PET-MAD-S 1.6 (machine-learned potential) gives a neutral Pd antisite on the vanadium site (site 2 of 7) in orthorhombic V13Pd3 (space group Amm2, orthorhombic) (palladium-rich, 32 atoms/cell) a formation energy of -0.62 eV.
rev-vdW-DF2 gives monoclinic HfZr2S3Se3 (space group Cm, monoclinic) a formation energy of -1.54 eV/atom.
r2SCAN gives a tetragonal LaAu2ZnGa(1 0 0) slab (space group I-4m2, tetragonal) (6.5 Å thick film) a density of states within about 0.2 eV of the Fermi level of 0.624 states/eV per atom.
sX-LDA gives a neutral As-on-Sb antisite in GaAl4As3Sb2 (space group I-4m2) (30-atom cell) a calculated widest gap near the Fermi level of 1.230 eV and a calculated gap between filled and empty levels of 1.230 eV.